First-principles data

With r2SCAN on r2SCAN+rVV10 geometries, we obtain for a surface Zn atom (bonded to 3 O, and to Cl of the adsorbate; 0.1 Å above the adsorbate-free surface's top heavy atom) beside reacted SiMe3Cl (split into C3H9Si (on O) and Cl (on Zn)) on clean wz-ZnO(101̄0) surface (adsorbed at a surface density of 0.75 × 10¹⁴ per cm²) (remark: other products may be lower) a Bader atomic charge q(Zn) in the electronic ground state of 1.27 e and a Zn Bader charge (core-hole state, incl. hole charge) of 1.83 e.